Calculated properties

Ni₂Si (space group Pnma), suspended (100)-oriented film, 1.23 nm in thickness,, 30 atomic layers, both faces Ni-terminated and cut 0.63 Å above the next Ni layer; RPBE on rescaled r2SCAN geometries (remark: this method missed its lab check on elements' work functions); work function: 4.60 eV
Ta (space group Im3̄m), randomly distributed substitutional Ru on Ta sites, 3.0 per 100 lattice sites; DFT (PBEsol); density of states at the Fermi level: 1.1 states/(eV atom)
B incorporated interstitially at a (110) twin boundary (TB) in MnP-type NiSi, 1.47 solute atoms per nm²; PBEsol + Landauer transport (remark: the same calculation in r2SCAN missed its lab check on pure metals' clean boundaries; may not be converged); ΔγGB (specific resistance change from the clean GB): 0.39 fΩ m²; area-normalized resistance: 1.54 fΩ m²; mean electron reflection probability: 48.7 %; area-normalized Landauer conductance: 0.3168 ×10¹⁵ S/m²
solid Cr(C8H11N)(CO)3 (C8H11N has SMILES CN(C)c1ccccc1), molecular crystal, space group P-1, 4 formula units per primitive cell; r2SCAN+rVV10//rev-vdW-DF2 (remark: the same calculation in rev-vdW-DF2 missed its lab check on differences between like compounds); energy of sublimation in the static-lattice approximation: 129.7 kJ/mol; molar enthalpy of sublimation at T = 298 K: 123.5 kJ/mol
clean (111) facet of bixbyite-structured Y₂O₃, surface Y atom (bonded to 5 O, and to F of the adsorbate; 0.9 Å below the adsorbate-free surface's top heavy atom; one of 2 alike) beside reacted MoF6 (split into F5Mo (on O and Y) and F (on Y)), coverage 0.52 per nm²; r2SCAN ΔSCF on r2SCAN+rVV10 geometries (remark: its lab check passed, but had no case like this; its calibration, in a metal, may not carry over; other products may be lower; less sure for a transition metal in a compound); Y 3d5/2 binding energy (referenced to the vacuum level of the adsorbate-free surface, calibrated to one measured line): 161.12 eV
gaseous Cu(acac)(NH2)2, acac: acetylacetonate; ωB97X-D3(BJ); permanent electric dipole moment (μ): 3.48 D
unpassivated RuO₂(110) surface, etch step *OH + *OH → *O + H2O(g) (H2O forming from OH and a neighbouring OH; once the site has reacted with 2 HF), 1.18 nm² cell; rev-vdW-DF2//r2SCAN+rVV10 (remark: not checked against measurements; a better way to the gas may need less; its electronic state is in doubt; other bonds change too; r2SCAN+rVV10's magnetism here may be an artefact); energy change on desorption of the gaseous product: 2.08 eV
4H-SiC (space group P6₃mc), substitutional Cl impurity at the C site next to a substitutional vanadium impurity at the Si site, in its lowest form at each charge; DD-r2SCAN (remark: not checked against measurements); (3+/2+) triple donor level above the valence band: 0.76 eV; linear pressure coefficient of ε(+3/+2) − E_VBM: 7 meV/GPa; pressure coefficient of EC − ε(+3/+2): -4 meV/GPa
amorphous In-Ga-Zn oxide (In:Ga:Zn = 3:2:1), Ga atom (with a share of the trapped electrons; neighbours O at 1.89, 1.90 and 1.90 Å; nearest metal Zn at 2.65 Å; 2.68 Å from the defect) at interstitial H (charge -1; as a hydroxyl; nearest metals In at 2.6 Å, In at 2.6 Å, Ga at 2.7 Å, In at 2.7 Å and Ga at 3.0 Å); HSE06 ΔSCF on r2SCAN geometries (remark: not checked against measurements; a learned potential made the glass; it may ionize in a larger cell; metals trap two of the electrons, and in HSE06 such forms are almost never as stable as charge +1; without the cell's charged background, about 0.2 eV higher per unit of positive charge); Ga 2p core-level shift (CLS) from the mean Ga binding energy in the pristine film: -1.56 eV
pristine W(110), ordered monolayer of the phosphonic acid C11H26NO3P (R-PO(OH)2 → RPO3H* + ½ H2, R = 11-aminoundecyl), 3.54 molecules per nm², 1 per cell; rev-vdW-DF2 (remark: this kind of calculation missed its lab check; such tilts were far too large); chain tilt angle from the surface normal: 51 deg
Mo₃Si (space group Pm3̄n), Nᵢ migration; RPBE + harmonic transition-state theory on rescaled r2SCAN geometries and vibrations (remark: not checked against measurements); log10 of the diffusion coefficient in m²/s at 100 °C: -15.4; log10 of the diffusion coefficient in m²/s at 400 °C: -11.6; log10 of the diffusion coefficient in m²/s at 800 °C: -9.8; apparent activation energy of the diffusion coefficient at 400 °C: 0.64 eV; log₁₀[D₀/(m² s⁻¹)] at 400 °C: -6.8
6-layer MoS₂ with AbA BcB CaC AbA CaC AbA stacking, sites lettered from the bottom, anions in capitals; r2SCAN+rVV10 (remark: not checked against measurements); binding energy per interface between layers: 22.18 meV/Å^2
CH₂N–H bond-breaking step CH₂NH* → CH₂N* + H* on Al-terminated D023-ZrAl₃(110); r2SCAN+rVV10//rev-vdW-DF2 (remark: the same calculation in rev-vdW-DF2 missed its lab check); energy barrier for the surface reaction from the adsorbed initial state: 1.18 eV; transition-state energy relative to the gas-phase reactant: -0.73 eV
clean Ge(001)-2×1, reaction SnCl2(g) → SnCl2* (addition to dangling bonds; the Sn atom bridges the two sites) at the two atoms of one dimer (bare Ge and bare Ge), 2.56 nm² cell; r2SCAN+rVV10 (remark: not checked against measurements; one of the step's bonds has already formed); reactant adsorption energy (negative if bound): -0.97 eV
gas-phase ligand exchange Mo((CH3)3CN)2(N(CH3)2)2 + SiH(CH3)3 → MoH((CH3)3CN)2(N(CH3)2) + Si(CH3)3(N(CH3)2); ωB97X-D3(BJ); entropy change of the reaction at 298 K and 1 bar: 8.3 J/(mol K); ZPE contribution to the enthalpy of reaction: 1.1 kJ/mol
α-quartz SiO₂ (space group P3₂21), Hf_Si–Sn_Si center, charge +1, spin 1/2, about C1 symmetry, nucleus: Hf with 6 O at 1.89 to 2.76 Å, part of the defect, 2.28 Å from the atom with the most spin; HSE06 hybrid DFT; net spin within the atom's Voronoi cell: -0.013 electrons; Ns↑ − Ns↓ in the atom's PAW sphere: -0.001 electrons; p contribution to the site's PAW-sphere spin magnetisation: -0.001 electrons; integrated d spin density inside the atomic PAW sphere: -0.013 electrons
clean C54-TiSi₂(001), surface Si atom (bonded to 2 Si and 4 Ti, and to Si of the adsorbate; 0.1 Å above the adsorbate-free surface's top heavy atom) beside reacted SiMe3F (split into C3H9Si (on Si and Ti) and F (on Ti)), coverage 0.64 per nm²; r2SCAN ΔSCF on r2SCAN+rVV10 geometries (remark: its lab check passed, but had no case like this; the thin slab distorts; the surface is metastable, as it has a lower form; other products may be lower); EB(Si 2p3/2) (EF = 0, calibrated to one experimental line): 99.05 eV; ΔEB(Si 2p3/2) relative to the substrate line: 0.08 eV; initial-state contribution to the substrate-referenced silicon 2p3/2 binding-energy shift: 0.09 eV; final-state term of ΔEB(Si 2p3/2) relative to the substrate peak: -0.01 eV
CH₃ on Rh(211) with 1.7 preadsorbed MeCp ligands per nm², 1.78 nm² cell; RPBE//rev-vdW-DF2 (remark: the same calculation in rev-vdW-DF2 missed its lab check on clean surfaces; the layer has a lower arrangement that the search missed); adsorption energy E_ads (negative = bound): -2.01 eV
H₂O₂/F⁻-mediated oxidation of the Ge-Ge bond of Ge(OH)₃-GeH₃ (cluster model for Ge) in water, 3 further explicit waters, etchant at 1 mol/L, its parts already together, multistep oxidation; LC-ωPBE-D3(BJ)/SMD//B3LYP-D4 (remark: this method missed its lab check; ωB97M-V's barriers for Ge and SiGe are far above those from measured etch rates); activation free energy at 25 °C (largest rise from the reactants or any earlier minimum): 143.4 kJ/mol; lg(k/s⁻¹) per bond from Eyring theory at 25 °C and c(preassociated etchant) = 1 mol/L: -12.3
substitutional Pd atom in the top layer of Cu(100); r2SCAN+rVV10 on rescaled rev-vdW-DF2 geometries (remark: the same calculation in rev-vdW-DF2 missed its lab check on pure metals); substitution energy E_sub (Pd on the Cu site, elemental solid reference states): -0.45 eV; segregation energy relative to the equivalent site 5.4 Å below the surface (negative if this site is favored): -0.08 eV
(CH₃)₃CNH₂ adsorbed on the (110) face of molybdenum with an existing adlayer of 2.3 acac/nm², 1.75 nm² cell, acac: acetylacetonate; r2SCAN+rVV10//rev-vdW-DF2 (remark: the same calculation in rev-vdW-DF2 missed its lab check on clean surfaces; the layer has a lower arrangement that the search missed); adsorption energy E_ads (negative = bound): -1.06 eV
ZrSi2 (space group Cmcm), Ge migration by the vacancy mechanism, on Si's site, paired with a vacancy of Si, axes c < a < b; r2SCAN meta-GGA (remark: this method missed its lab check); activation energy of diffusion at a fixed vacancy concentration: 1.25 eV
oxygen vacancy in amorphous tin–zinc oxide (Sn:Zn atomic ratio 1:2), Fermi level at the conduction band minimum, against ½O2; DD-PBE0 (remark: a learned potential made the glass; not checked against measurements; some of its traps are shallow in r2SCAN, and may ionise in a larger cell); standard deviation of the defect formation energy across sites (q = 0): 0.35 eV
near-interface O vacancy in the nitrided SiO₂/4H-SiC system on the polar (0001) and (000-1) faces, 2.3 Å into the amorphous SiO2 from interface 1, the Si face, (0001), of 4H-SiC against nitrided SiO2, total charge 0, reaction: among the atoms of Si-Si + HF, a step that breaks Si-Si and F-H and forms Si-H, Si-H and Si-F; r2SCAN + harmonic transition-state theory (remark: one path at one site in one model; a more direct path may be much lower; only H's modes are counted, with one too many at the saddle; no tunnelling; not checked against measurements); KIE (kH/kD) of the forward reaction at 125 °C: 1.9; KIE (kH/kD) of the forward reaction at 400 °C: 1.5; hydrogen-to-deuterium isotope effect on the backward reaction rate at 125 °C: 1.4; hydrogen-to-deuterium isotope effect on the backward reaction rate at 400 °C: 1.2